trigonal ScZr2N3 in #164
functional: RPA@r2SCAN
remark: doubtful: it includes the strain energy of another functional's geometry
formation energy per atom: -1.94 eV per atom

monoclinic Hf3N4 (hafnium(IV) nitride) in #12
functional: SevenNet-l3i5 (machine-learned potential)
formation energy per atom: -1.73 eV per atom

tetragonal ZrTiZn in #123
functional: SevenNet-l3i5 (machine-learned potential)
formation energy per atom: -0.19 eV per atom

cubic LuSc3N4 in #215
functional: r2SCAN meta-GGA
formation energy per atom: -1.84 eV per atom